La2SiO5 (#15), electrons as charge carriers
functional: r²SCAN with spin–orbit coupling
maximum PF/τ at room temperature: 3.5 ×10¹⁰ W/(m K² s)
maximum PF/τ at 600 K: 7.5 ×10¹⁰ W/(m K² s)
maximum PF/τ at 900 K: 8.9 ×10¹⁰ W/(m K² s)

Mg6Se5S (#12), valence-band holes
functional: r²SCAN with spin–orbit coupling
max. power factor/τ (Seebeck magnitude ≥ 100 μV/K, T = 300 K): 12 ×10¹⁰ W/(m K² s)

SrTa2N4 (Cmcm), electrons
functional: r²SCAN with spin–orbit coupling
remark: The undoped crystal's own electrons and holes change the coefficient by 10 μV/K or more up to 10¹⁸ per cm³ at 600 K and up to 10¹⁹ at 900 K, and the second set's often at heavier doping and lower temperature too. Those values hang on the gap, and on giving electrons and holes the same relaxation time. r2SCAN usually makes a gap too narrow. HSE06 gives these bands a gap of 1.15 eV
maximum PF/τ at room temperature: 3.6 ×10¹⁰ W/(m K² s)
maximum PF/τ at 600 K: 9.7 ×10¹⁰ W/(m K² s)
maximum PF/τ at 900 K: 18 ×10¹⁰ W/(m K² s)

spinel ZnSc2S4, valence-band holes
functional: HSE06 with spin–orbit coupling
max. power factor/τ (Seebeck magnitude ≥ 100 μV/K, T = 300 K): 9.6 ×10¹⁰ W/(m K² s)

tetragonal double perovskite Sr2CaWO6, valence-band holes
functional: r²SCAN with spin–orbit coupling
maximum PF/τ at room temperature: 26 ×10¹⁰ W/(m K² s)
maximum PF/τ at 600 K: 30 ×10¹⁰ W/(m K² s)
maximum PF/τ at 900 K: 33 ×10¹⁰ W/(m K² s)

AgAuF4 (#140), valence-band holes
functional: HSE06 with spin–orbit coupling
remark: The holes are so heavy that they may hop rather than move in bands, which the calculation assumes
maximum PF/τ at room temperature: 11 ×10¹⁰ W/(m K² s)
maximum PF/τ at 600 K: 13 ×10¹⁰ W/(m K² s)
maximum PF/τ at 900 K: 12 ×10¹⁰ W/(m K² s)

ZnZrO3 (#167), electrons as charge carriers
functional: HSE06 with spin–orbit coupling
max. power factor/τ (Seebeck magnitude ≥ 100 μV/K, T = 300 K): 3.0 ×10¹⁰ W/(m K² s)
max. power factor/τ (Seebeck magnitude ≥ 100 μV/K, T = 600 K): 8.0 ×10¹⁰ W/(m K² s)

GaAlP2 (#160), electrons as charge carriers
functional: HSE06 with spin–orbit coupling
max. power factor/τ (Seebeck magnitude ≥ 100 μV/K, T = 600 K): 32 ×10¹⁰ W/(m K² s)

LiGaSi2O6 (#15), valence-band holes
functional: r²SCAN with spin–orbit coupling
maximum PF/τ at room temperature: 13 ×10¹⁰ W/(m K² s)
maximum PF/τ at 600 K: 22 ×10¹⁰ W/(m K² s)
maximum PF/τ at 900 K: 25 ×10¹⁰ W/(m K² s)

SiP (#166), electrons as charge carriers
functional: HSE06 with spin–orbit coupling
maximum PF/τ at room temperature: 30 ×10¹⁰ W/(m K² s)
maximum PF/τ at 600 K: 93 ×10¹⁰ W/(m K² s)
maximum PF/τ at 900 K: 160 ×10¹⁰ W/(m K² s)

Zn3BeSe4 (#121), valence-band holes
functional: r²SCAN with spin–orbit coupling
max. power factor/τ (Seebeck magnitude ≥ 100 μV/K, T = 600 K): 26 ×10¹⁰ W/(m K² s)

Mo3Se4S2 (P3m1), holes
functional: r²SCAN with spin–orbit coupling
remark: The undoped crystal's own electrons and holes change the coefficient by 10 μV/K or more up to 10¹⁸ per cm³ at 600 K and up to 10¹⁹ at 900 K, and the second set's often at heavier doping and lower temperature too. Those values, of which some even have their sign reversed, hang on the gap, and on giving electrons and holes the same relaxation time. r2SCAN usually makes a gap too narrow. HSE06 gives these bands a gap of 0.83 eV
max. power factor/τ (Seebeck magnitude ≥ 100 μV/K, T = 300 K): 6.1 ×10¹⁰ W/(m K² s)